Computed values

| compound | space group | theory | result |
|---|---|---|---|
| RbAgFe2Cl8 | C2/m, #12 | HSE | computed smallest direct band-gap energy Eg,dir 2.70 eV |
| Sc4GaC2Sb | P-6m2, #187 | r²SCAN | real permittivity ε′ at 633 nm -1.5; ε2 at 633 nm 15 |
| Ra2Cu(PO4)2 | C2/m | r²SCAN | valence-band hole effective mass at an angle of 5° to the reciprocal axis a* 12 m0; hole effective mass along the b axis 24 m0 |
| Mg5Ga4Al4 | I4/m | r²SCAN | stiffness matrix element C11 92.1 GPa; stiffness matrix element C12 40.7 GPa; stiffness matrix element C13 49.7 GPa; stiffness matrix element C33 98.2 GPa; stiffness matrix element C44 26.7 GPa; stiffness matrix element C66 22.3 GPa |